{"compound": "orthorhombic TiSi (titanium monosilicide)", "space_group": "Cmmm, no. 65", "system": "Hf_{Ti}, 1-in-16 replacement", "method": "DFT (LDA)", "density of states within about 0.4 eV of the Fermi energy [states/eV per atom]": 0.590}
{"compound": "tetragonal NbW3", "space_group": "P4/mmm, no. 123", "system": "V_{Nb}×, 32 atoms/cell", "method": "DFT-PBE", "density of states within about 0.4 eV of the Fermi energy [states/eV per atom]": 0.556}
{"compound": "orthorhombic Co2NiRuSi8", "space_group": "Fmmm, no. 69", "system": "Ru_{i}×, 24 atoms/cell", "method": "DFT-PBE", "density of states within about 0.4 eV of the Fermi energy [states/eV per atom]": 0.343}
{"compound": "monoclinic SnGe4", "space_group": "Cm, no. 8", "system": "V_{Ge}× (site 5 of 5), 30 atoms/cell", "method": "DFT-PBE", "density of states within about 0.4 eV of the Fermi energy [states/eV per atom]": 0.269}
{"compound": "monoclinic Hf4TiC5", "space_group": "C2/m, no. 12", "system": "Nb_{Hf} (site 2 of 2), 1-in-12 replacement", "method": "vdW-DF2", "density of states within about 0.4 eV of the Fermi energy [states/eV per atom]": 0.168}
{"compound": "monoclinic HfZr5N6", "space_group": "C2/m, no. 12", "system": "N_{i}×, 24 atoms/cell", "method": "DFT-PBEsol", "density of states within about 0.4 eV of the Fermi energy [states/eV per atom]": 0.267}
{"compound": "tetragonal TiCuAl4", "space_group": "I4/mmm, no. 139", "system": "Au_{Cu}, 1-in-4 replacement", "method": "DFT-PBEsol", "remark": "doubtful", "density of states within about 0.4 eV of the Fermi energy [states/eV per atom]": 0.704}
{"compound": "monoclinic PdNb2O3S3", "space_group": "Cm, no. 8", "system": "V_{O}× (site 2 of 3), 27 atoms/cell", "method": "PBE+D3(BJ)", "density of states within about 0.4 eV of the Fermi energy [states/eV per atom]": 0.161}
{"compound": "thiospinel copper cobalt sulfide", "method": "DFT (LDA)", "density of states within about 0.4 eV of the Fermi energy [states/eV per atom]": 0.518}
{"compound": "hcp osmium", "system": "Ir_{Os}, 1-in-36 replacement", "method": "RPBE", "density of states within about 0.4 eV of the Fermi energy [states/eV per atom]": 0.612}
{"compound": "zirconium sulfocarbide MAX phase", "space_group": "P6_3/mmc, no. 194", "system": "V_{C}×, 32 atoms/cell", "method": "r2SCAN+rVV10", "density of states within about 0.4 eV of the Fermi energy [states/eV per atom]": 0.320}
{"compound": "Ti3PdSi4", "space_group": "Pm", "system": "Bi substituting for Si (site 4 of 4), 6.25% Bi", "method": "TPSS", "density of states within about 0.4 eV of the Fermi energy [states/eV per atom]": 0.563}
{"compound": "Zr3CN", "space_group": "R-3", "system": "neutral O interstitial, 30-atom cell", "method": "DFT-PBEsol", "density of states within about 0.4 eV of the Fermi energy [states/eV per atom]": 0.482}
{"compound": "tetragonal MoGeSi", "space_group": "I4mm, no. 107", "system": "V_{Si}×, 27 atoms/cell", "method": "DFT-PBEsol", "density of states within about 0.4 eV of the Fermi energy [states/eV per atom]": 0.400}
{"compound": "tetragonal NbSiAs", "space_group": "P4/nmm, no. 129", "method": "SCAN", "density of states within about 0.4 eV of the Fermi energy [states/eV per atom]": 0.220}
{"compound": "orthorhombic WIr3O8", "space_group": "Immm, no. 71", "system": "V_{Ir}× (site 1 of 2), 24 atoms/cell", "method": "DFT-PBE", "density of states within about 0.4 eV of the Fermi energy [states/eV per atom]": 0.585}
{"compound": "orthorhombic TiCo2NiSi5", "space_group": "Imm2, no. 44", "method": "DFT-PBE", "density of states within about 0.4 eV of the Fermi energy [states/eV per atom]": 0.390}
{"compound": "hexagonal BaFe2Al9", "space_group": "P6/mmm, no. 191", "method": "DFT-PBEsol", "density of states within about 0.4 eV of the Fermi energy [states/eV per atom]": 0.589}
{"compound": "trigonal TiPtSe4", "space_group": "P-3m1, no. 164", "system": "V_{Pt}×, 24 atoms/cell", "method": "optB88-vdW", "density of states within about 0.4 eV of the Fermi energy [states/eV per atom]": 0.471}
{"compound": "Zr2Co2In", "space_group": "P4/mbm", "system": "Na substituting for Zr, 25% Na", "method": "SCAN", "density of states within about 0.4 eV of the Fermi energy [states/eV per atom]": 0.609, "near-EF spin polarization [%]": -4.10, "total magnetic moment per cell [μB]": 4.1, "maximum atom-resolved spin moment [μB]": 1.402}
{"compound": "rock-salt HfN", "space_group": "Fm-3m", "system": "C substituting for N, 1 in 16", "method": "DFT (LDA)", "density of states within about 0.4 eV of the Fermi energy [states/eV per atom]": 0.289}
{"compound": "CuSeS", "space_group": "Pca21", "method": "DFT-PBE", "density of states within about 0.4 eV of the Fermi energy [states/eV per atom]": 0.566}
{"compound": "monoclinic ZrSnSe4", "space_group": "C2/m, no. 12", "system": "Sn_{Zr}×, 36 atoms/cell", "method": "r2SCAN+rVV10", "remark": "doubtful", "density of states within about 0.4 eV of the Fermi energy [states/eV per atom]": 0.177}
{"compound": "trigonal TaMoSe3Te", "space_group": "P3m1, no. 156", "system": "Se_{i}×, 24 atoms/cell", "method": "DFT-PBE", "remark": "doubtful: the cells may differ in a second way, such as a distortion that only some of them made, so their differences needn't come from the stated change", "density of states within about 0.4 eV of the Fermi energy [states/eV per atom]": 0.341}